a homoepitaxial Cu adatom layer on Cu(111) (surface cell area 0.9 nm²) was studied in rev-vdW-DF2, where its work function at a coverage of 1.1 per nm² equals 4.69 eV, its mean Bader charge per adsorbate at 1.1 per nm² equals 0.02 e, its work function at a coverage of 17.7 per nm² equals 5.03 eV, its mean Bader charge per adsorbate at 17.7 per nm² equals -0.02 e, its work function at a coverage of 21.1 per nm² equals 5.05 eV and its mean Bader charge per adsorbate at 21.1 per nm² equals -0.02 e.